Simulation summary

formula	space group	theory	result
Ag5Al	P2/m, no. 10	r2SCAN	nearest neighbours (Ag–Al) 2.77 Å; nearest neighbours (Ag–Ag) 2.84 Å
Ca2La2Pd3	R-3m, no. 166	r2SCAN	nearest neighbours (La–Pd) 3.05 Å; nearest neighbours (Ca–Pd) 3.10 Å
Na2NpTe3	C2/m, no. 12	r²SCAN+rVV10	nearest neighbours (Np–Te) 3.05 Å; nearest neighbours (Na–Te) 3.13 Å
NdRu2Ge2	I4/mmm	r2SCAN	nearest neighbours (Ru–Ge) 2.43 Å; nearest neighbours (Nd–Ru) 3.29 Å
YRhIn	Pnma	r2SCAN	nearest neighbours (Rh–In) 2.73 Å; nearest neighbours (Y–Rh) 2.96 Å
Rb2SnO2	P212121, no. 19	r2SCAN	nearest neighbours (Sn–O) 2.00 Å; nearest neighbours (Rb–O) 2.81 Å
C22H24Cl4Cu2N6S2	P-1	r²SCAN+rVV10	nearest neighbours (H–C) 1.08 Å; nearest neighbours (N–C) 1.15 Å; nearest neighbours (C–S) 1.80 Å; nearest neighbours (N–Cu) 2.01 Å; nearest neighbours (Cu–Cl) 2.27 Å
Zr2MoRh	Fm-3m, no. 225	r2SCAN	nearest neighbours (Zr–Mo) 2.85 Å; nearest neighbours (Zr–Rh) 2.85 Å
VGe	Cmcm, no. 63	r2SCAN	nearest neighbours (V–Ge) 2.49 Å
Nd3MnBi5	P63/mcm, no. 193	r²SCAN+rVV10	nearest neighbours (Mn–Bi) 2.95 Å; nearest neighbours (Bi–Bi) 3.22 Å; nearest neighbours (Nd–Bi) 3.22 Å
Sr3PtGa3Ge2	P-62m, no. 189	r2SCAN	nearest neighbours (Pt–Ga) 2.78 Å; nearest neighbours (Ga–Ge) 2.89 Å; nearest neighbours (Sr–Pt) 3.06 Å
Pd3Au4Zn	C2/m	r2SCAN	nearest neighbours (Au–Zn) 2.75 Å; nearest neighbours (Pd–Au) 2.78 Å
Zr3Ir2PdZnAl2	Amm2	r2SCAN	nearest neighbours (Pd–Al) 2.53 Å; nearest neighbours (Pd–Zn) 2.61 Å; nearest neighbours (Ir–Al) 2.69 Å; nearest neighbours (Zr–Ir) 2.77 Å
ScIr3Ge7	R-3c, no. 167	r2SCAN	nearest neighbours (Ir–Ge) 2.51 Å; nearest neighbours (Sc–Ir) 3.16 Å
AlCrSe3	Pnma, no. 62	r2SCAN	nearest neighbours (Al–Se) 2.36 Å; nearest neighbours (Cr–Se) 2.56 Å
Na2HgCdF6	P21/c, no. 14	r2SCAN	nearest neighbours (Cd–F) 2.21 Å; nearest neighbours (Hg–F) 2.22 Å; nearest neighbours (Na–F) 2.24 Å
C18H20N4O4	P1, no. 1	r²SCAN+rVV10	nearest neighbours (H–N) 1.02 Å; nearest neighbours (C–H) 1.08 Å; nearest neighbours (C–O) 1.24 Å; nearest neighbours (O–N) 1.24 Å; nearest neighbours (C–N) 1.33 Å; nearest neighbours (C–C) 1.37 Å
Cs5RbZnFeO5	Cm, no. 8	r²SCAN+U	nearest neighbours (Fe–O) 1.87 Å; nearest neighbours (Zn–O) 1.89 Å; nearest neighbours (Cs–O) 2.85 Å; nearest neighbours (Rb–O) 2.93 Å
SrBi	P4/mmm, no. 123	r²SCAN+rVV10	nearest neighbours (Sr–Bi) 3.56 Å
PuMgNi2As2	P-3m1, no. 164	r2SCAN	nearest neighbours (Ni–As) 2.38 Å; nearest neighbours (Mg–Ni) 2.67 Å; nearest neighbours (Pu–As) 2.99 Å
CsLi2P	Pmmn, no. 59	r²SCAN+rVV10	nearest neighbours (Li–P) 2.52 Å; nearest neighbours (Cs–Li) 3.45 Å
NbPt14Zn	P4/mmm, no. 123	r2SCAN	nearest neighbours (Nb–Pt) 2.75 Å; nearest neighbours (Pt–Pt) 2.75 Å; nearest neighbours (Pt–Zn) 2.75 Å
Tl3HoSb2S6	C2/m, no. 12	r²SCAN+rVV10	nearest neighbours (Ho–S) 2.73 Å; nearest neighbours (Sb–S) 2.75 Å; nearest neighbours (Tl–S) 3.17 Å
Zr2CuGe	P21/m, no. 11	r2SCAN	nearest neighbours (Cu–Ge) 2.44 Å; nearest neighbours (Zr–Cu) 2.74 Å